Simulation summary

With GGA-PBEsol, we obtain for orthorhombic MgZnVO4 (Imma, No. 74) a net magnetization of 0.1 μB/atom.

Calculations on a neutral Ge interstitial in SnGeO4 (C2/m) (36-atom cell, from the pure elements) with GGA-PBEsol yield an E_form of -0.3 eV.